| formula | case | method | remark | result |
|---|---|---|---|---|
| reaction of adsorbed BH3 with adsorbed Cl to give adsorbed BH2 and adsorbed HCl on Rh(211) pre-covered with 5.6 Cl atoms per nm² | periodic surface cell of 1.07 square nanometres | r²SCAN+rVV10//rev-vdW-DF2 | the same calculation in rev-vdW-DF2 missed its lab check on clean surfaces' barriers; the layer rearranges into a higher form than its reference, and a lower one may exist; the slab's lower magnetic state isn't used | activation energy relative to the separately adsorbed reactants 1.03 eV; Ea,rev (from separately adsorbed products) 0.82 eV |
| ZrI4* + AlCl2* → AlCl2I* + ZrI3* on the Al-terminated (110) surface of D0₂₃ ZrAl3 | - | r²SCAN+rVV10//rev-vdW-DF2 | the same calculation in rev-vdW-DF2 missed its lab check | activation energy relative to the separately adsorbed reactants 0.44 eV |